Computed values

a Ge4InPd2Y4(20-1) slab (C2/m) was studied in DFT-r2SCAN, where its surface energy γ equals 1.26 J/m².

Within DFT-r2SCAN, a Ba3NiO4(0001) slab (R3c) is found to have a surface energy γ of 0.59 J/m².

Within DFT-r2SCAN, a Mg2RuSi2(001) slab (C2/m) is found to have a surface energy γ of 1.20 J/m².

Within r2SCAN+rVV10, a Ca2CdHgS4(101) slab (I-42m) (remark: may be polar) is found to have a surface energy γ of 1.00 J/m².

Within DFT-r2SCAN, an AlMgSi(112) slab (Pnma) is found to have a surface energy γ of 0.71 J/m².

an AlKSb4(001) slab (Pnma) was studied in r2SCAN+rVV10 (remark: may be polar), where its surface energy γ equals 0.57 J/m².

Within DFT-r2SCAN, a GaGd3O6(131) slab (Cmc21) is found to have a surface energy γ of 1.32 J/m².

an Ag2GeRaS4(001) slab (I-42m) was studied in r2SCAN+rVV10 (remark: may be polar), where its surface energy γ equals 0.84 J/m².

The (11-20) surface of Mg5Pd2 (P63/mmc) was studied in DFT-r2SCAN, where its surface energy γ equals 1.00 J/m².

an O20Sn7Ti3(010) slab (Cmmm) was studied in r2SCAN+rVV10, where its surface energy γ equals 1.26 J/m².

Within r2SCAN+rVV10, a MgRb2Te2(110) slab (Ibam) is found to have a surface energy γ of 0.27 J/m².

Within r2SCAN+rVV10, an Al3Nd2Ru(21-30) slab (P63/mmc) is found to have a surface energy γ of 1.50 J/m².

Within r2SCAN+rVV10, a GaPt2Zn(111) slab (Fm-3m) (remark: perhaps lowered by a distortion) is found to have a surface energy γ of 1.46 J/m².

Within r2SCAN+rVV10, the (113) surface of NaBi3O4Cl2 (Amm2) is found to have a surface energy γ of 0.65 J/m².

a Mo3W(221) slab (Fm-3m) was studied in DFT-r2SCAN, where its surface energy γ equals 3.34 J/m².

a CNZr2(10-14) slab (R-3m) was studied in DFT-r2SCAN, where its surface energy γ equals 1.60 J/m².

Within r2SCAN+rVV10, the (001) surface of Ca2ScO3 (Immm) is found to have a surface energy γ of 0.99 J/m².

Within DFT-r2SCAN, a N2Pb3Sr9(0001) slab (P-3m1) is found to have a surface energy γ of 0.50 J/m².

Within DFT-r2SCAN, a Hf2NTi(10-10) slab (P63/mmc) is found to have a surface energy γ of 1.90 J/m².

Within DFT-r2SCAN, a FMgMnP(103) slab (P4/nmm) is found to have a surface energy γ of 0.63 J/m².

an OSc3Zr(100) slab (P4/mmm) was studied in DFT-r2SCAN, where its surface energy γ equals 1.18 J/m².

Within r2SCAN+rVV10, a LiAsF6·H2O(110) slab (Imma) is found to have a surface energy γ of 0.30 J/m².

Within DFT-r2SCAN, an As2CoO6(0001) slab (P-31m) is found to have a surface energy γ of 0.89 J/m².

a FeIr3(211) slab (Pm-3m) was studied in DFT-r2SCAN, where its surface energy γ equals 2.71 J/m².